Calculations on gaseous NiCl2(NCMe) (name: (acetonitrile)dichloronickel) with B2GP-PLYP-D3(BJ)//ωB97X-D3(BJ) (remark: not checked against measurements) yield an adiabatic ionization energy of 9.48 eV, a vertical electron affinity of 2.31 eV, an adiabatic electron affinity (the anion is in loosely held pieces) of 2.91 eV and an anion vertical detachment energy (the anion is in loosely held pieces) of 4.01 eV.